Simulation summary

LiBiCl4 [C2/m]; PBE+D3(BJ) (remark: doubtful); effective mass of electrons 0.76 m0
cubic CsRbCd2F6 [Fm-3m]; PBE; effective mass of electrons 0.42 m0
monoclinic Zn2SnSiN4 [Pc]; r2SCAN; effective mass of electrons 0.22 m0
hexagonal TiSiC2 [P63mc]; PBEsol; effective mass of electrons 0.36 m0